Calculated properties

According to GGA-PBEsol, a neutral native Nb interstitial in NbSiC2 (space group P63mc) (supercell size: 32 atoms, reference: pure elements) has a formation energy of 1.4 eV.

According to GGA-PBEsol, a neutral Si vacancy (site 3 of 4) in SiGe (space group P3m1) (32-atom cell, Ge-rich growth conditions) (remark: doubtful) has a formation energy of 2.5 eV.